PET-OMat-S (machine-learned potential) gives CoCuAl2 [I4/mmm] a cell volume per atom of 12.4 Å³/atom.
PBE0 predicts that cubic perovskite cesium manganese chloride ((001) in-plane biaxial strain of +3%) has a magnetic moment per atom of 0.00 μB per atom.
MACE-MPA-0 (machine-learned potential) gives rhombohedral Ga$_{3}$GeRh$_{4}$ [R3] a lowest q = 0 optical phonon frequency ν$_{opt}$ (minus sign if imaginary) of 101.8 cm⁻¹.
PBEsol gives cubic CmO$_{2}$ [Fm$\bar{3}$m] ((111) in-plane biaxial strain of -1%) a unit cell dimension a of 5.340 Å, a mass density of 12.18 g cm⁻³, a mean nearest-neighbor separation of 2.302 Å, a minimum first-shell distance around Cm of 2.302 Å, a distance from curium to its farthest first-shell neighbor of 2.341 Å and an out-of-plane strain ε$_{⊥}$ for the (111) orientation of 1.278 %.